First-principles data

## Pb3Sn2Se2Te3 in R3m, (11-20) facet, 4.4 Å thin film
DFT-r2SCAN results
electron affinity: 3.39 eV

## Sc4HfTiO10 in Cm
DFT-HSE06 results
computed maximum gap around the Fermi energy: 5.069 eV
computed energy separation between the highest filled and lowest empty states: 5.069 eV

## BaLa2Pt in R-3m, (11-20) facet, 10.6 Å thin film
DFT-HSE06 results
computed energy gap: 0.00 eV

## La8AgSn2 in C2/m, (100) facet, 9.4 Å thin film
r2SCAN+rVV10 results
electronic DOS in a window of about ±0.2 eV centered on the Fermi energy: 0.898 states/eV per atom

## La5RuSe4 in I4/m
PET-OMAD-S (machine-learned potential) results
G_H: 21.68 GPa
Young's modulus (Voigt–Reuss–Hill average): 58.59 GPa
C11: 127.1 GPa
C12: 46.88 GPa
C13: 26.38 GPa
C33: 137.0 GPa

## V3Mo3B4 in C2
HSE03 results
electronic DOS in a window of about ±0.4 eV centered on the Fermi energy: 0.352 states/eV per atom

## Zr2S in P-3m1, (11-20) facet, 14.1 Å thin film
HISS results
WF: 3.14 eV

## NaTl2MnCl6 in I4/m, neutral Tl interstitial, 30-atom cell
DFT-HSE06 results
computed maximum gap around the Fermi energy: 1.806 eV
computed energy separation between the highest filled and lowest empty states: 0.809 eV
net μ_spin per cell: 13 Bohr magnetons
highest spin magnetic moment among all atomic sites: 4.530 Bohr magnetons

## BaCaMg in I4mm, neutral Mg vacancy, 27-atom cell
DFT-r2SCAN results
mean radial shift ⟨Δr⟩ of the defect's first neighbours (negative if inward): 0.008 Å
largest displacement magnitude among host-lattice atoms: 0.139 Å

## RbCdInI4Br2 in C2
DFT-r2SCAN results
compression modulus: 13 GPa

## ScV2Ga4 in I4/mmm, neutral missing gallium atom (Va_Ga), 28-atom host supercell
DFT-PBEsol results
electronic DOS in a window of about ±0.4 eV centered on the Fermi energy: 0.686 states/eV per atom

## Hf3TiSe4Te4 in P3m1, arsenic dopant on a selenium site (AsSe) (site 3 of 4), substituted fraction x = 1/12
r2SCAN+D3(BJ) results
electronic DOS in a window of about ±0.4 eV centered on the Fermi energy: 0.267 states/eV per atom

## La2ZnO4 in P-1, sulfur dopant on an oxygen site (SO) (site 4 of 4), substituted fraction x = 1/16
r2SCAN+D3(BJ) results
ΔE_sub: 1.57 eV

## Y8SiAs4S3 in R-3m, neutral sulfur on the arsenic site (SAs) (site 1 of 2), 32-atom host supercell
DFT-r2SCAN results
mean radial shift ⟨Δr⟩ of the defect's first neighbours (negative if inward): 0.011 Å
largest displacement magnitude among host-lattice atoms: 0.023 Å

## EuGa in C2/m, (001) facet, 15.7 Å thin film
HISS results
electronic DOS in a window of about ±0.2 eV centered on the Fermi energy: 0.468 states/eV per atom
degree of spin polarisation around E_F: -2.25 %
highest spin magnetic moment among all atomic sites: 7.046 Bohr magnetons

## Co2PdNi5 in R3m, (11-20) facet, 5.0 Å thin film
DFT-PBEsol results
mean distance to the closest neighbouring atom: 2.372 Å
vertical distance between the film's topmost and bottommost nuclei: 4.248 Å
minimum interatomic distance: 2.320 Å